Simulation summary

| Crystal | Symmetry | System | experiment | Functional | Remark | Result |
|---|---|---|---|---|---|---|
| YScGaN3 | P3m1 | - | - | DFT (PBE) | - | ΔHf -1.13 eV atom⁻¹ |
| LuNi3Al9 | R32 | - | - | DFT (PBE) | - | a-axis length 7.257 Å; length of lattice vector c 27.32 Å |
| Ni2CoMg6 | P2, monoclinic | (001)-plane biaxial strain: +2% | - | DFT (PBE) | - | density of electronic states g(E) within roughly 0.4 eV on either side of the Fermi level 0.660 states/eV per atom; spin polarisation near the Fermi level -27.54 %; maximum atom-resolved spin moment 1.090 μ_B |
| Sn2Ag3Ni3 | Pm, monoclinic | - | - | DFT (r2SCAN) | - | mean atomic volume 15.9 Å³/atom |
| FeNbSb | F-43m, cubic | uniaxially strained by +4.5% along [001] | - | WC | - | theoretical lowest direct bandgap 1.048 eV |
| tetragonal WO3 | P4/ncc, tetragonal | - | WO3 (phase not stated): band gap = 2.7 eV (indirect, approximate) | HSE06@PBE | - | theoretical E_gap 2.81 eV |
| HgZnCd2Mg2Te6 | C2, monoclinic | (100)-plane biaxial strain: +0.5% | - | DFT (r2SCAN) | - | electron effective mass 0.12 m_0 |
| AlSc2Y2N5 | R3m, rhombohedral | - | - | MACE-MPA-0 (machine-learned potential) | - | VRH shear modulus G 118.5 GPa; polycrystalline Young's modulus (Hill) 292.8 GPa; elastic stiffness coefficient c11 348.5 GPa; elastic stiffness coefficient c12 118.6 GPa; elastic stiffness coefficient c13 85.33 GPa; elastic stiffness coefficient c33 388.4 GPa |
| HfZr4O10 | I4/m | - | - | DFT-LDA | doubtful: it includes the strain energy of another functional's geometry | ΔHf -3.86 eV atom⁻¹ |
| Na4SiO4 | P-1 | -1% uniaxial strain along [010] | - | PBE+D3 | - | theoretical E_gap 3.20 eV |
| SnGe2Si2 | R3m, rhombohedral | pressure: 2 GPa | - | DFT (PBEsol) | - | mean atomic volume 23.4 Å³/atom |
| In4Se3S | P3m1, trigonal | - | - | DFT (PBE) | - | electron effective mass 0.09 m_0 |
| In2NP | P3m1 | - | - | DFT-LDA | - | ΔHf -0.02 eV atom⁻¹ |
| MoSeTe | P-6m2, hexagonal | - | - | GW (G₀W₀@PBE) | - | theoretical lowest direct bandgap 0.995 eV |
| Zn2Cd3MgS6 | P3m1, trigonal | - | - | DFT (PBEsol) | - | hole effective mass (harmonic mean over directions) 0.400 m_0 |
| LiNaC2 | Imm2, orthorhombic | - | - | PW91 | - | mean atomic volume 15.5 Å³/atom |